DFT results

A sheet of ZrSe2 was studied in GGA-PBE, where its electron affinity equals 5.53 eV.
A 2D sheet of Mo1 Se3 Te1 W1 (uniaxially strained in-plane by -0.75%, normal to a shortest lattice vector) was studied in HSE06@PBE (remark: doubtful), where its electron affinity equals 3.57 eV.
A 2D sheet of Sb4 Te9 Y2 (at the lattice parameters of Bi2Sb4Te9) was studied in GGA-PBEsol, where its electron affinity equals 4.20 eV.
A sheet of As2Sb2S3Te2Se was studied in GGA-PBE (remark: doubtful), where its electron affinity equals 4.23 eV.
A 2D sheet of Mg1 O2 Pb1 was studied in PBE0@PBE, where its electron affinity equals 1.62 eV.
Within revPBE, a 2D sheet of Bi1 S1 Sb1 Te2 (biaxial in-plane strain ε = +0.5%) is found to have an electron affinity of 4.40 eV.
Within DFT-LDA, a 2D sheet of Mo1 Se6 Te2 W3 (remark: doubtful) is found to have an electron affinity of 3.69 eV.
Within GGA-PBE, a 2D sheet of Ga1 In1 S2 (remark: doubtful) is found to have an electron affinity of 4.41 eV.
A 2D sheet of In1 Sc1 Se3 was studied in DFT-LDA (remark: doubtful), where its electron affinity equals 4.85 eV.
A 2D sheet of Ga3 Se1 Te2 (biaxial in-plane strain ε = +3%) was studied in GGA-PBE (remark: doubtful), where its electron affinity equals 4.12 eV.
A 2D sheet of antimony(III) selenide was studied in GGA-PBE, where its electron affinity equals 4.95 eV.
A 2D sheet of titanium(IV) selenide (at the lattice parameters of SnSe2) was studied in AM05, where its electron affinity equals 5.40 eV.
Within GGA-PBE, a sheet of CaHI (on the lattice of CaHBr) is found to have an electron affinity of 2.95 eV.
A 2D sheet of Mo1 Te4 W1 was studied in GGA-PBEsol, where its electron affinity equals 3.55 eV.
A 2D sheet of Mo1 S4 W1 (biaxial in-plane strain ε = -1.5%) was studied in RPBE, where its electron affinity equals 3.75 eV.
Within DFT-LDA, a sheet of MgZnPI (+1% uniaxial strain in its plane, at right angles to a shortest lattice vector) (remark: doubtful) is found to have an electron affinity of 2.49 eV.
Within HSEsol, a 2D sheet of Cl2 Ni1 O2 Sn1 (ε = +1.5% along the shortest lattice translation, zero transverse strain) (remark: doubtful) is found to have an electron affinity of 4.24 eV.
Within GGA-PBE, a 2D sheet of Ge1 S1 Se1 is found to have an electron affinity of 5.68 eV.
Within DFT-LDA, a 2D sheet of molybdenum(IV) telluride is found to have an electron affinity of 3.90 eV.
A sheet of Hf4SeS3Te4 (+2% biaxial strain in its plane) was studied in r²SCAN (remark: doubtful), where its electron affinity equals 4.64 eV.
Within HSE, a 2D sheet of S1 Te3 W2 (biaxial in-plane strain ε = +1.5%) (remark: doubtful) is found to have an electron affinity of 3.82 eV.
Within DFT-LDA, a 2D sheet of S4 Sn1 Zr1 (biaxial in-plane strain ε = +1%) is found to have an electron affinity of 6.60 eV.
Within r²SCAN, a 2D sheet of Sb2 Se1 Te2 is found to have an electron affinity of 4.28 eV.
Within r²SCAN, a 2D sheet of Pt1 Se4 Sn1 (uniaxially strained in-plane by +2.4%, normal to a shortest lattice vector) is found to have an electron affinity of 4.74 eV.
A 2D sheet of Ga2 S1 Se1 was studied in GGA-PBEsol (remark: doubtful), where its electron affinity equals 3.68 eV.
Within revPBE, a 2D sheet of Mo3 Se8 W1 is found to have an electron affinity of 4.94 eV.
A 2D sheet of Mo1 S1 Te1 was studied in GGA-PBEsol (remark: doubtful), where its electron affinity equals 4.75 eV.
A 2D sheet of S1 Se1 W1 was studied in LAK (remark: doubtful), where its electron affinity equals 3.47 eV.
A 2D sheet of Bi1 I6 Sb1 (biaxial in-plane strain ε = -0.8%) was studied in WC, where its electron affinity equals 3.86 eV.
A 2D sheet of Ge1 I6 Zn1 was studied in GGA-PBEsol, where its electron affinity equals 5.78 eV.
Within GGA-PBE, a 2D sheet of GST-124 (remark: doubtful) is found to have an electron affinity of 4.25 eV.
A 2D sheet of chromic chloride was studied in DFT-LDA, where its electron affinity equals 5.24 eV.